an O vacancy near the interface of orthorhombic HfO2(100) on amorphous SiO2, 1.8 Å into the orthorhombic HfO2 from interface 1, total charge 0, reaction: the O vacancy + H2 → 2 H on its cations; HISS (remark: one path at one site in one model; an end point may not be fully relaxed; the path dips below its end; not checked against measurements); FS energy referenced to the separated reactants, neutral site and gas-phase H$_{2}$: -1.18 eV